Simulation summary

Crystal	Space group	Theory	Heat of formation [eV/atom]
NiReVTi3O	I4_1md	r2SCAN	-1.06